Simulation summary

Formula  Space group  Case  Method  Result
Pt4NiCu11  Fmmm  Mg substituting for Cu (site 5 of 5), 1 in 22  DFT (PBEsol)  near-Fermi-level density of states (DOS, window half-width ≈ 0.4 eV) 0.618 states/eV per atom
TaMoSi (001)  No. 62  8.0 Å slab  optB86b-vdW  computed energy band gap 0.0 eV